{"formula": "interstitial Cl near the interface of amorphous HfO2 on amorphous InGaZn4O7", "case": "3.2 Å into the amorphous InGaZn4O7 from interface 2, bonded to 3 Hf + 1 In + 1 Zn at charge +3, bonded to 2 Zn at charge -1", "xc": "HISS", "remark": "one site in one model; includes a wider rearrangement of the stack; involves a charge at which the stack's own anions bond to each other; not converged with the cell's size; its depth differs with its charge; the same calculation in HSE06 missed its lab check", "transition level above valence band of amorphous InGaZn4O7 (+2/+1) [eV]": 1.27}